Calculated properties

Calculations on Sr5CaSSe3Te2 (space group Cm) with HSE yield a Ca6SSe3Te2–Sr6SSe3Te2 mixing energy (C2/m endmembers as reference) of 14.00 meV atom⁻¹.